r²SCAN+rVV10 run on amorphous Ta84Hf16 oxide (remark: a learned potential made the glass) finished: harmonic heat capacity (500 K) = 0.342 J/(g K), harmonic heat capacity (600 K) = 0.355 J/(g K)
r²SCAN+rVV10 run on a-Al2O3-SiO2 (molar ratio 53.8:46.2) (remark: a learned potential made the glass) finished: electronic dielectric constant = 2.65, static dielectric constant = 8.41
r²SCAN+rVV10 run on a-SiO2-CaO-TiO2 (molar ratio 55:37:8) (remark: a learned potential made the glass) finished: electronic dielectric constant = 2.69, static dielectric constant = 8.46
r²SCAN+rVV10 run on amorphous Ge45As17Se38 (remark: a learned potential made the glass; this method failed its lab check; its conductivities tend to be low) finished: Allen-Feldman thermal conductivity (600 K) = 0.211 W/(m K)
r²SCAN run on amorphous In2O3/Ga2O3-doped ZnO (12.7 mol% In2O3 and 7.8 mol% Ga2O3) (remark: a learned potential made the glass) finished: static dielectric constant = 12.917
r²SCAN+rVV10 run on a-Ge37Te30S19Se14 (remark: a learned potential made the glass) finished: electronic dielectric constant = 9.76, static dielectric constant = 16.2
r²SCAN+rVV10 run on a-SiO2-Al2O3 (molar ratio 72.6:27.4) (remark: a learned potential made the glass) finished: mean Born charge (Al) = 2.68 e, mean Born charge (O) = -1.66 e, mean Born charge (Si) = 3.19 e
r²SCAN+rVV10 run on amorphous Ti84Te16 oxide (remark: a learned potential made the glass) finished: mean Born charge (O) = -2.60 e, mean Born charge (Te) = 4.65 e, mean Born charge (Ti) = 5.30 e
r²SCAN+rVV10 run on a-HfO2-ZrO2-Al2O3 (molar ratio 45.6:43.3:11.1) (remark: a learned potential made the glass) finished: Cahill-Pohl minimum thermal conductivity at 300 K = 0.99 W/(m K), Cahill-Pohl minimum thermal conductivity at high temperature = 1.1 W/(m K), longitudinal speed of sound = 5.22 km/s, transverse speed of sound = 2.70 km/s
r²SCAN with HSE06's shift run on a-As45Se38S17 (remark: a learned potential made the glass; this method failed a lab check: Tauc gap, between like materials) finished: calculated Tauc gap = 1.543 eV
HSE run on amorphous La46Si30Al24 oxide (remark: a learned potential made the glass) finished: calculated gap with tail states = 5.561 eV
r²SCAN+rVV10 run on amorphous Hf50Nb37Ta13 oxide (remark: a learned potential made the glass) finished: Cahill-Pohl minimum thermal conductivity at 300 K = 0.81 W/(m K), Cahill-Pohl minimum thermal conductivity at high temperature = 0.88 W/(m K), longitudinal speed of sound = 4.35 km/s, transverse speed of sound = 2.37 km/s
r²SCAN+rVV10 run on a-HfO2-TiO2 (molar ratio 73:27) (remark: a learned potential made the glass) finished: electronic dielectric constant = 4.78, static dielectric constant = 22.0
r²SCAN+rVV10 run on amorphous Zr76La24 oxide (remark: a learned potential made the glass) finished: density = 5.70 g/cm³
r²SCAN run on Fe66Nb20B14 amorphous alloy (remark: a learned potential made the glass; this method failed its lab check) finished: vibrational thermal conductivity at 300 K = 0.79 W/(m K)
r²SCAN+rVV10 run on amorphous Si58Ca16Ti15B11 oxide (remark: a learned potential made the glass; the cells have voids) finished: density = 2.51 g/cm³
HSE run on a-O60Y40, Nb-on-Y substitution, site-averaged (remark: this method missed its lab check; a learned potential made the glass) finished: vertical level above valence band (charge +2 to +1) = 4.89 eV, vertical level below conduction band (charge +2 to +1) = 0.31 eV, vertical level above valence band (charge +1 to +2) = 2.41 eV, vertical level below conduction band (charge +1 to +2) = 2.78 eV, vertical level above valence band (charge 0 to +1) = 3.00 eV, vertical level below conduction band (charge 0 to +1) = 2.19 eV
r²SCAN+rVV10 run on a-Te40Ge32Se28 (remark: a learned potential made the glass) finished: mean Born charge (Ge) = 2.32 e, mean Born charge (Se) = -1.54 e, mean Born charge (Te) = -0.77 e
r²SCAN+rVV10 run on a-HfO2-Al2O3-La2O3 (molar ratio 94.7:2.6:2.6) (remark: a learned potential made the glass; this method failed its lab check; its conductivities tend to be low) finished: Allen-Feldman thermal conductivity at 300 K = 0.845 W/(m K), thermal diffusivity at 300 K = 0.336 mm²/s
r²SCAN+rVV10 run on a-SiO2-P2O5-K2O (molar ratio 66.7:20:13.3) (remark: a learned potential made the glass; this method failed its lab check; its conductivities tend to be low) finished: Allen-Feldman thermal conductivity (100 K) = 0.332 W/(m K), Allen-Feldman thermal conductivity (150 K) = 0.438 W/(m K), Allen-Feldman thermal conductivity (200 K) = 0.513 W/(m K), Allen-Feldman thermal conductivity (250 K) = 0.569 W/(m K), Allen-Feldman thermal conductivity (400 K) = 0.672 W/(m K), Allen-Feldman thermal conductivity (500 K) = 0.711 W/(m K)
HSE run on amorphous Si95Sc5 oxide (remark: a learned potential made the glass) finished: calculated gap with tail states = 6.037 eV
r²SCAN+rVV10 run on a-B2O3-MgO (molar ratio 36.1:63.9) (remark: a learned potential made the glass) finished: harmonic heat capacity (100 K) = 0.317 J/(g K), harmonic heat capacity (150 K) = 0.510 J/(g K), harmonic heat capacity (200 K) = 0.669 J/(g K), harmonic heat capacity (250 K) = 0.800 J/(g K), harmonic heat capacity (300 K) = 0.906 J/(g K), harmonic heat capacity (400 K) = 1.07 J/(g K)
r²SCAN+rVV10 run on a-Sb40Te35Ge25 (remark: a learned potential made the glass) finished: harmonic heat capacity (100 K) = 0.178 J/(g K), harmonic heat capacity (150 K) = 0.200 J/(g K), harmonic heat capacity (200 K) = 0.210 J/(g K), harmonic heat capacity (250 K) = 0.215 J/(g K), harmonic heat capacity (300 K) = 0.217 J/(g K), harmonic heat capacity (400 K) = 0.220 J/(g K)
r²SCAN+rVV10 run on a-SiO2-Na2O-Al2O3 (molar ratio 83:11.1:5.8) (remark: a learned potential made the glass; the cells have voids) finished: harmonic heat capacity (100 K) = 0.299 J/(g K), harmonic heat capacity (150 K) = 0.453 J/(g K), harmonic heat capacity (200 K) = 0.579 J/(g K), harmonic heat capacity (250 K) = 0.684 J/(g K), harmonic heat capacity (300 K) = 0.771 J/(g K), harmonic heat capacity (400 K) = 0.903 J/(g K)